DFT results

Calculations on ZrTa3Ru4 (Pmmm, no. 47) with r²SCAN yield a nearest-neighbour bond length d(Ta–Ru) of 2.65 Å and a nearest-neighbour bond length d(Zr–Ru) of 2.75 Å.

With r²SCAN, we obtain for Li10ZnP4S16 (P1) a nearest-neighbour bond length d(P–S) of 2.00 Å, a nearest-neighbour bond length d(Zn–S) of 2.32 Å and a nearest-neighbour bond length d(Li–S) of 2.37 Å.

With r²SCAN, we obtain for β-sodium tetrahydridoborate (P42/nmc, no. 137) a nearest-neighbour bond length d(B–H) of 1.22 Å and a nearest-neighbour bond length d(Na–H) of 2.42 Å.

With r²SCAN+rVV10, we obtain for Rb2CuTaTe4 (Fddd) a nearest-neighbour bond length d(Cu–Te) of 2.60 Å, a nearest-neighbour bond length d(Ta–Te) of 2.62 Å and a nearest-neighbour bond length d(Rb–Te) of 3.71 Å.

With r²SCAN+U, we obtain for BiCuF6 (R-3) a nearest-neighbour bond length d(Cu–F) of 1.89 Å and a nearest-neighbour bond length d(Bi–F) of 2.25 Å.

Calculations on SrMgGa2Al2 (P-3m1, no. 164) with r²SCAN yield a nearest-neighbour bond length d(Ga–Al) of 2.62 Å, a nearest-neighbour bond length d(Mg–Al) of 2.94 Å and a nearest-neighbour bond length d(Sr–Ga) of 3.37 Å.

With r²SCAN+rVV10, we obtain for RbTl2TcBr8 (P2/m, no. 10) a nearest-neighbour bond length d(Tc–Br) of 2.49 Å, a nearest-neighbour bond length d(Tl–Br) of 3.00 Å and a nearest-neighbour bond length d(Rb–Br) of 3.48 Å.

With r²SCAN, we obtain for ZnAl4 (I4/m, no. 87) a minimum Al–Al interatomic distance of 2.80 Å and a nearest-neighbour bond length d(Zn–Al) of 2.81 Å.